Be₄Te₃Se (P-4m2, tetragonal) | r2SCAN | valence-band hole effective mass within the ab plane: 0.37 m_e | hole effective mass along the c axis: 0.52 m_e
Mg-Ag-Zn compound Mg₃AgZn₈ (R3m, rhombohedral) | r2SCAN | electronic DOS at the Fermi energy: 0.22 per eV per atom
Ti-Pd-Al compound Ti₁₂PdAl₃ (P4/mmm, tetragonal) | r2SCAN | atomic volume: 16 Å3/atom
calcium gallium phosphide (CaGaP) (Pnma, orthorhombic) | r2SCAN | ε_2^inter(3 eV): 14 | ε_2^inter(5 eV): 9.8
CoZrBr6 (C2/c) | r²SCAN+U+rVV10 | effective mass of electrons along the crystallographic b axis: 3.8 m_e | electron effective mass m_e* along the a direction: 11 m_e
Ca₂PBr (R-3m, rhombohedral) | r²SCAN+rVV10 | effective mass of electrons in the (001) plane: 0.46 m_e | electron effective mass m_e* along the c direction: 0.51 m_e
CrNiRh (Imm2) | r2SCAN | enthalpy of formation: 0.0 eV per atom
Zn₃Fe₉(PO₄)₈ (P-1, triclinic) | r²SCAN+U | mean Bader effective charge Q_B of Zn: 1.42 e | mean Bader effective charge Q_B of Fe: 1.54 e | mean Bader effective charge Q_B of P: 3.86 e | mean Bader effective charge Q_B of O: -1.53 e
Rh-Pd-Pt compound RhPdPt (Pmmn, orthorhombic) | r2SCAN | atomic volume: 15 Å3/atom
La-Rh-Al compound La₂Rh₃Al₅ (Ibam, orthorhombic) | r2SCAN | real dielectric function ε_1(633 nm): -1.3 | imaginary permittivity ε″ at 633 nm: 16
La6FeCl11 (C2/m) | HSE06 | computed band gap: 0.8 eV
lanthanum palladium germanide (La₂Pd₅Ge) (I4mm, tetragonal) | r2SCAN | resistivity–mean free path product along the worst axis: 125 ×10⁻¹⁶ Ω m²